When a neutral Pb-on-Se antisite in Pb7S2Se2Te3 [P-1] (28-atom cell, from the pure elements) is calculated with LDA (remark: doubtful: it includes the strain energy of another functional's geometry), the formation energy is 2.59 eV.
We ran HSE on a neutral nitrogen vacancy (V_N) (next to 6 Ta) in trigonal Ta₂WCN₂ [P3m1, No. 156] (24-atom supercell, elemental reference states) (remark: doubtful: it includes the strain energy of another functional's geometry) and found that its formation energy is 4.96 eV.
We ran GGA-PBEsol on a substitutional tungsten impurity at the vanadium site (W_V) (site 1 of 5) in monoclinic V₁₁Ru intermetallic [C2/m, No. 12] (1/22 substitution) and found that its substitution energy is -0.04 eV.
When the (100) surface of SrNiGeN [P4/nmm] (3.8 Å film) is calculated with GGA-PBEsol, the calculated band gap is 0.00 eV.
When a neutral nitrogen vacancy (Vac_N) (site 1 of 6) in monoclinic titanium vanadium tungsten nitride TiVW₄N₆ [Pm, No. 6] (supercell of 24 atoms) is calculated with rev-vdW-DF2, the density of states within about 0.4 eV of the Fermi level is 0.348 states/eV per atom.
When monoclinic Ge₇S₂Se₃Te₂ [Cm, No. 8] is calculated with r²SCAN, the lattice constant a is 7.649 Å, the lattice constant b is 3.970 Å and the lattice constant c is 22.78 Å.
When the (100) surface of orthorhombic Mg₂SSe [Pmmn, No. 59] (slab thickness = 5.6 Å) is calculated with TPSS, the calculated band gap is 0.71 eV.
When a neutral gold vacancy (V_Au) (10-fold site) in tetragonal Au₆Cu intermetallic [P4/mmm, No. 123] (copper-rich, 28 atoms/cell) is calculated with BEEF-vdW (remark: doubtful: it includes the strain energy of another functional's geometry), the formation energy is 0.12 eV.
We ran WC on monoclinic W₂Pt₄Ni₃ intermetallic [C2/m, No. 12] (remark: doubtful: it includes the strain energy of another functional's geometry) and found that its formation energy is -0.28 eV per atom.
When tetragonal lithium aluminum selenide LiAlSe₂ [P4̄m2, No. 115] is calculated with HSE, the volume is 22.9 Å³ per atom.
When a substitutional phosphorus impurity at the oxygen site (P_O) (next to 1 Ca, 1 O and 2 Zr) in orthorhombic CaZr₂TeO₈ [Cmmm, No. 65] (x_P = 12.5%) is calculated with TPSSh, the calculated widest gap near the Fermi level is 0.893 eV, the calculated gap between filled and empty levels is 0.000 eV, the net spin moment of the cell is 1 μB and the largest spin moment on one atom is 0.370 μB.
We ran r²SCAN on a neutral Zr-on-Ta antisite in ZrTaIr2 [P4/mmm] (32-atom cell) and found that its density of states within about 0.4 eV of the Fermi level is 0.682 states/eV per atom.